{"compound": "amorphous InGaZnO4 with a low mass density of 5.53 g cm⁻³", "system": "Ga atom (neighbours O at 1.82, 1.82 and 1.87 Å; nearest metal In at 2.97 Å; 1.96 Å from the defect) with the most spin in its sphere at an O vacancy (charge +1; the missing O was bonded to 2 In and 1 Ga; nearest metals In at 2.0 Å, Ga at 2.0 Å, In at 2.7 Å, Ga at 2.9 Å and Zn at 3.3 Å)", "method": "LAK on r²SCAN geometries", "remark": "a learned potential made the glass; this form is never the stable one in HSE06", "s-projected atomic spin population (PAW sphere) [electrons]": 0.048, "p-projected spin density integrated over the atomic PAW sphere [electrons]": 0.075, "l = 2 spin population in the atom's PAW augmentation sphere [electrons]": 0.013}